Calculated properties

r2SCAN meta-GGA predicts that WRhPt [Imm2] has a bulk modulus B of 312 GPa.
r2SCAN+rVV10 predicts that triclinic C<sub>14</sub>H<sub>11</sub>ClN<sub>2</sub>OS [P-1] has a bulk modulus B of 12 GPa.
r2SCAN meta-GGA gives CdGeO<sub>3</sub> ilmenite [R-3] a bulk modulus B of 176 GPa.
r2SCAN meta-GGA predicts that tetragonal intermetallic NiCu<sub>2</sub>Au [I4/mmm] has a bulk modulus B of 176 GPa.
r2SCAN+U predicts that monoclinic CaMg<sub>4</sub>V<sub>3</sub>O<sub>12</sub> (calcium magnesium vanadium oxide) [Cc] has a bulk modulus B of 122 GPa.
r2SCAN+rVV10 gives Sr4BiNTe [I4mm] a bulk modulus B of 42 GPa.
r2SCAN+rVV10 gives monoclinic Y<sub>6</sub>BiSb<sub>3</sub>As<sub>2</sub> [C2/m] a bulk modulus B of 70 GPa.
r2SCAN meta-GGA gives samarium palladium silicide (SmPd2Si2) [I4/mmm, No. 139] a bulk modulus B of 139 GPa.
r2SCAN meta-GGA predicts that Sc3NbRu4 [I4/mmm] has a bulk modulus B of 179 GPa.
r2SCAN meta-GGA predicts that SrYMg2Ni8 [R3m] has a bulk modulus B of 117 GPa.
r2SCAN meta-GGA gives tetragonal intermetallic MgW<sub>4</sub>Ir<sub>5</sub> [P4/mmm] a bulk modulus B of 286 GPa.
r2SCAN meta-GGA gives tetragonal SrCoIrSi<sub>2</sub> (strontium cobalt iridium silicide) [I-4m2] a bulk modulus B of 92 GPa.
r2SCAN meta-GGA predicts that tetragonal Cu<sub>2</sub>NiPS<sub>4</sub> [I-4] has a bulk modulus B of 88 GPa.
r2SCAN meta-GGA predicts that orthorhombic intermetallic Ca<sub>2</sub>AgAu [Amm2] has a bulk modulus B of 46 GPa.
r2SCAN meta-GGA gives tetragonal intermetallic Ti<sub>2</sub>Ir<sub>3</sub>In [P4/mmm] a bulk modulus B of 212 GPa.
r2SCAN meta-GGA gives tetragonal intermetallic V<sub>5</sub>MoAl<sub>2</sub> [I4/mmm] a bulk modulus B of 154 GPa.
r2SCAN meta-GGA predicts that Ru5Al4Si [P4/mmm] has a bulk modulus B of 233 GPa.
r2SCAN meta-GGA predicts that trigonal intermetallic Sc<sub>3</sub>PdCu<sub>2</sub> [P-3m1] has a bulk modulus B of 104 GPa.
r2SCAN+rVV10 predicts that Y6Si2Te3Se [C2/m] has a bulk modulus B of 70 GPa.
r2SCAN meta-GGA gives layered α-LiAlO<sub>2</sub> a bulk modulus B of 156 GPa.
r2SCAN meta-GGA predicts that rhombohedral Zr<sub>8</sub>C<sub>4</sub>ON<sub>3</sub> [R-3m] has a bulk modulus B of 239 GPa.
r2SCAN meta-GGA gives hexagonal CaFeOS [P6<sub>3</sub>mc] a bulk modulus B of 77 GPa.
r2SCAN meta-GGA predicts that hexagonal close-packed Tl has a bulk modulus B of 32 GPa. In experiments on Tl (P63/mmc), the bulk modulus is 35.9 GPa (hcp).
r2SCAN+U predicts that Ti15TaO32 [P-4m2] has a bulk modulus B of 196 GPa.